Computed values

compound, symmetry, system, method, remark, result
Na3Sn2F6Cl, R-3c, -, SevenNet-0 (machine-learned potential), -, formation enthalpy -2.37 eV atom⁻¹
Sn2Ge7C3, Cm, -, DFT (PBEsol), doubtful: it relaxed to a cell whose proportions differ from the given one's by over 8%, DOS near E_F (about ±0.4 eV) 0.090 states/eV per atom
BaNi3, R-3m, -, DFT (PBEsol), -, elastic tensor component C13 21.07 GPa; elastic tensor component C33 131.3 GPa; elastic tensor component C44 10.27 GPa; Poisson's ratio (Hill) 0.314
Nb2Ir2In, P4/mbm, -, DFT (LDA), -, DOS near E_F (about ±0.2 eV) 0.536 states/eV per atom
Ga2Al6As5Sb3, Cm, "neutral As_Ga (next to 2 As and 2 Sb), supercell of 32 atoms", HSEsol, doubtful, computed largest energy gap near the Fermi level 0.208 eV
BaMgIn3, I4mm, "neutral V_In (5-fold site), supercell of 25 atoms", DFT (r2SCAN), -, DOS near E_F (about ±0.4 eV) 0.415 states/eV per atom
Ru3NiAl6, Amm2, "(010) surface, 8.6 Å film", DFT (PBEsol), -, DOS near E_F (about ±0.2 eV) 0.505 states/eV per atom
Pb3Sn2Se2Te3, R3m, "(11-20) surface, 8.8 Å film", HSEsol, -, EA 3.65 eV
MnPt3, P63/mmc, "(0001) slab, slab thickness = 4.5 Å", GAM, doubtful: it includes the strain energy of another functional's geometry, specific surface energy 1.30 J/m^2
K2Cd3SnP4, Cm, "(010) slab, slab thickness = 8.6 Å", optB88-vdW, -, valence band maximum below the vacuum level 4.34 eV
MnPd2O6, P-31m, "neutral V_Pd, supercell of 27 atoms", PBEsol+SOC, -, total magnetization of the cell 5.003 μB; maximum local spin moment 2.000 μB; magnitude of the largest atomic orbital magnetic moment 0.020 μB
Cu3AsS4, P-43m, "Bi_As, 1 out of 4", HSEsol, -, DOS near E_F (about ±0.4 eV) 0.241 states/eV per atom
HfSnS4, P3m1, "neutral Hf_Sn (site 1 of 2), supercell of 48 atoms", HSE06+D3(BJ), -, computed largest energy gap near the Fermi level 1.440 eV; computed energy gap between occupied and unoccupied states 1.440 eV
ordered Mg0.75Zn0.25O, P-43m, "Cu_Zn, 1 out of 4", hybrid DFT (HSE06), doubtful: it includes the strain energy of another functional's geometry, substitution energy 3.08 eV
Si11Ge, C2, -, DFT (PBEsol), -, V/N 18.1 Å³ per atom
Cu4ScInAl2Se8, Amm2, -, DFT (PBEsol), -, CBM effective mass 0.09 m0